DFT results

crystal; symmetry; functional; remark; result
Rh₃CoGa₂; P3̄m1, No. 164; r²SCAN; -; "density 10.56 g/cm³; mean distance to the nearest neighbour 2.557 Å; lattice constant a 4.215 Å; lattice constant c 5.181 Å; mean distance from the Co site to its 14 nearest neighbours 2.741 Å"
CsNaMg₂As₂; P4mm, No. 99; r²SCAN; -; "density 3.369 g/cm³; mean distance to the nearest neighbour 2.937 Å; lattice constant a 4.477 Å; lattice constant c 8.712 Å; mean distance from the As site to its 4 nearest neighbours 2.699 Å"
Zn₃PtGa₄; P4/mmm, No. 123; r²SCAN; -; "density 8.856 g/cm³; mean distance to the nearest neighbour 2.781 Å; lattice constant a 2.834 Å; lattice constant c 15.64 Å; mean distance from the Zn site to its first shell of neighbours 2.893 Å"
Cd₂Mn₂SeTe₃; P3m1, No. 156; r²SCAN; not the ground state; "density 5.176 g/cm³; mean distance to the nearest neighbour 2.721 Å; lattice constant a 4.490 Å; lattice constant c 14.63 Å; mean distance from the Mn site to its 4 nearest neighbours 2.713 Å"
CsKPb₂O₃; C2, No. 5; r²SCAN; -; "density 6.083 g/cm³; mean distance to the nearest neighbour 2.402 Å; lattice constant a 12.49 Å; lattice constant b 8.831 Å; lattice constant c 8.827 Å; β of the conventional cell 134.6 °"
Ag₂PbSTe₂; Cmc2₁, No. 36; r²SCAN; -; "density 6.267 g/cm³; mean distance to the nearest neighbour 2.629 Å; lattice constant a 13.56 Å; lattice constant b 7.594 Å; lattice constant c 7.311 Å; mean distance from the Pb site to its 4 nearest neighbours 2.772 Å"
RbLi₂Bi; Fm3̄m, No. 225; HSE06; -; "density 4.817 g/cm³; mean distance to the nearest neighbour 3.256 Å; lattice constant a 7.520 Å; mean distance from the Li site to its 8 nearest neighbours 3.256 Å"
TiNbMoCu; F4̄3m, No. 216; r²SCAN; -; "density 8.031 g/cm³; mean distance to the nearest neighbour 2.722 Å; lattice constant a 6.286 Å; mean distance from the Cu site to its 8 nearest neighbours 2.722 Å"
LuCuAl; P63/mmc; r²SCAN; -; "density 8.016 g/cm³; mean distance to the nearest neighbour 2.679 Å; lattice constant a 4.345 Å; lattice constant c 6.728 Å; mean distance from the Al site to its 10 nearest neighbours 2.901 Å"
Sn₃S₂Se₄; P3̄m1, No. 164; r2SCAN+rVV10; -; "density 5.361 g/cm³; mean distance to the nearest neighbour 2.666 Å; lattice constant a 3.771 Å; lattice constant c 18.52 Å; mean distance from the Sn site to its 6 nearest neighbours 2.666 Å"
BeCd₃Te₄; P3m1, No. 156; r²SCAN; -; "density 5.544 g/cm³; mean distance to the nearest neighbour 2.695 Å; lattice constant a 4.460 Å; lattice constant c 14.89 Å; mean distance from the Be site to its 4 nearest neighbours 2.612 Å"
Ba₅Bi₂OSe; P4/mmm, No. 123; HSE06; -; "density 5.825 g/cm³; mean distance to the nearest neighbour 3.141 Å; lattice constant a 5.202 Å; lattice constant c 12.63 Å; mean distance from the Se site to its 6 nearest neighbours 3.501 Å"